DFT results

## VSBr (space group No. 11)
r2SCAN+rVV10 shifted to the HSE06 gap results
calculated onset above band gap: 0.28 eV
onset of direct absorption at 10 per μm: 2.22 eV
direct absorption at 589 nm: 2.3 per μm
efficiency of an ideal solar cell 0.5 μm thick by direct absorption: 23.6 %

## Cs3La2PuSe6 (space group No. 12)
r2SCAN+rVV10 shifted to the HSE06 gap results
calculated onset above band gap: 0.67 eV
onset of direct absorption at 10 per μm: 4.07 eV
direct absorption at 589 nm: 0.00 per μm
efficiency of an ideal solar cell 0.5 μm thick by direct absorption: 2.8 %

## Cs2Li2PuS4 (space group No. 12)
r2SCAN+rVV10 shifted to the HSE06 gap results
calculated onset above band gap: 0.35 eV
onset of direct absorption at 10 per μm: 2.39 eV
direct absorption at 589 nm: 0.34 per μm
efficiency of an ideal solar cell 0.5 μm thick by direct absorption: 16.3 %

## BiIn3S6 (space group No. 11)
r2SCAN shifted to the HSE06 gap with spin–orbit coupling results
calculated onset above band gap: 0.06 eV
onset of direct absorption at 10 per μm: 2.51 eV
direct absorption at 589 nm: 1.6 per μm
efficiency of an ideal solar cell 0.5 μm thick by direct absorption: 19.9 %

## C16H12N8PdPtS4 (space group No. 12)
r2SCAN+rVV10 shifted to the HSE06 gap results
calculated onset above band gap: 0.06 eV
onset of direct absorption at 10 per μm: 2.47 eV
direct absorption at 589 nm: 0.00 per μm
efficiency of an ideal solar cell 0.5 μm thick by direct absorption: 14.2 %

## Bi14MoO24 (space group I4/m)
r2SCAN shifted to the HSE06 gap results
calculated onset above band gap: 0.21 eV
onset of direct absorption at 10 per μm: 0.97 eV
direct absorption at 589 nm: 6.2 per μm
efficiency of an ideal solar cell 0.5 μm thick by direct absorption: 16.5 %

## K2HgMnCl6 (space group No. 2)
r2SCAN+U+rVV10 shifted to the HSE06 gap results
calculated onset above band gap: 0.86 eV
onset of direct absorption at 10 per μm: 3.61 eV
direct absorption at 589 nm: 0.00 per μm
efficiency of an ideal solar cell 0.5 μm thick by direct absorption: 3.7 %

## InGaSe3 (space group Cmc21)
r2SCAN+rVV10 shifted to the HSE06 gap results
calculated onset above band gap: 0.25 eV
onset of direct absorption at 10 per μm: 2.92 eV
direct absorption at 589 nm: 1.7 per μm
efficiency of an ideal solar cell 0.5 μm thick by direct absorption: 19.2 %

## NdCuS2 (space group No. 14)
r2SCAN shifted to the HSE06 gap results
remark: 4f levels left out
calculated onset above band gap: 0.07 eV
onset of direct absorption at 10 per μm: 2.79 eV
direct absorption at 589 nm: 0.75 per μm
efficiency of an ideal solar cell 0.5 μm thick by direct absorption: 19.3 %

## Li2Cu2US4 (space group C2/m)
r2SCAN shifted to the HSE06 gap results
calculated onset above band gap: 0.11 eV
onset of direct absorption at 10 per μm: 2.07 eV

## RhPSe (space group No. 31)
r2SCAN shifted to the HSE06 gap results
calculated onset above band gap: 1.06 eV
onset of direct absorption at 10 per μm: 2.01 eV
direct absorption at 589 nm: 24 per μm
efficiency of an ideal solar cell 0.5 μm thick by direct absorption: 6.2 %

## Rb2MnNp2S6 (space group No. 12)
r2SCAN+rVV10 shifted to the HSE06 gap results
calculated onset above band gap: 0.04 eV
onset of direct absorption at 10 per μm: 2.38 eV
direct absorption at 589 nm: 0.00 per μm
efficiency of an ideal solar cell 0.5 μm thick by direct absorption: 17.9 %

## InMoO4 (space group No. 15)
r2SCAN+U shifted to the HSE06 gap results
calculated onset above band gap: 0.39 eV
onset of direct absorption at 10 per μm: 3.39 eV
direct absorption at 589 nm: 0.54 per μm
efficiency of an ideal solar cell 0.5 μm thick by direct absorption: 16.3 %

## KNa2TiCl6 (space group No. 1)
r2SCAN+U+rVV10 shifted to the HSE06 gap results
calculated onset above band gap: 0.12 eV
onset of direct absorption at 10 per μm: 4.85 eV
direct absorption at 589 nm: 0.00 per μm
efficiency of an ideal solar cell 0.5 μm thick by direct absorption: 1.5 %

## Dy3CoAlS7 (space group No. 173)
r2SCAN shifted to the HSE06 gap results
remark: 4f levels left out
calculated onset above band gap: 0.26 eV
onset of direct absorption at 10 per μm: 2.21 eV
direct absorption at 589 nm: 0.68 per μm
efficiency of an ideal solar cell 0.5 μm thick by direct absorption: 19.8 %

## RbPa2SbS8 (space group No. 8)
r2SCAN+rVV10 shifted to the HSE06 gap results
calculated onset above band gap: 0.03 eV
onset of direct absorption at 10 per μm: 1.97 eV
efficiency of an ideal solar cell 0.5 μm thick by direct absorption: 26.3 %

## Ra2PoO4 (space group No. 139)
r2SCAN shifted to the HSE06 gap results
calculated onset above band gap: 0.00 eV
onset of direct absorption at 10 per μm: 2.69 eV
direct absorption at 589 nm: 9.2 per μm
efficiency of an ideal solar cell 0.5 μm thick by direct absorption: 30.5 %

## Ba8PN3Br4 (space group No. 166)
r2SCAN+rVV10 shifted to the HSE06 gap results
calculated onset above band gap: 0.27 eV
onset of direct absorption at 10 per μm: 2.82 eV
direct absorption at 589 nm: 0.91 per μm
efficiency of an ideal solar cell 0.5 μm thick by direct absorption: 18.9 %

## Sr2BiCu3O6 (space group No. 123)
r2SCAN shifted to the HSE06 gap results
calculated onset above band gap: 0.28 eV
onset of direct absorption at 10 per μm: 3.15 eV
direct absorption at 589 nm: 0.00 per μm
efficiency of an ideal solar cell 0.5 μm thick by direct absorption: 9.0 %

## Au(AsF6)F (space group No. 14)
r2SCAN+rVV10 shifted to the HSE06 gap results
calculated onset above band gap: 0.00 eV
onset of direct absorption at 10 per μm: 2.90 eV
direct absorption at 589 nm: 0.00 per μm
efficiency of an ideal solar cell 0.5 μm thick by direct absorption: 4.4 %

## CaBiFeO5 (space group No. 14)
r2SCAN+U shifted to the HSE06 gap results
calculated onset above band gap: 0.46 eV
onset of direct absorption at 10 per μm: 3.51 eV
direct absorption at 589 nm: 0.00 per μm
efficiency of an ideal solar cell 0.5 μm thick by direct absorption: 9.1 %

## SrCoCmO4 (space group No. 107)
r2SCAN+U shifted to the HSE06 gap results
calculated onset above band gap: 0.32 eV
onset of direct absorption at 10 per μm: 3.41 eV
direct absorption at 589 nm: 0.00 per μm
efficiency of an ideal solar cell 0.5 μm thick by direct absorption: 5.6 %

## Fr2PuO4 (space group No. 139)
r2SCAN shifted to the HSE06 gap results
calculated onset above band gap: 0.31 eV
onset of direct absorption at 10 per μm: 3.32 eV
direct absorption at 589 nm: 0.00 per μm
efficiency of an ideal solar cell 0.5 μm thick by direct absorption: 6.5 %

## NiP2S6 (space group No. 5)
r2SCAN+rVV10 shifted to the HSE06 gap results
calculated onset above band gap: 0.14 eV
onset of direct absorption at 10 per μm: 1.40 eV
direct absorption at 589 nm: 41 per μm
efficiency of an ideal solar cell 0.5 μm thick by direct absorption: 27.5 %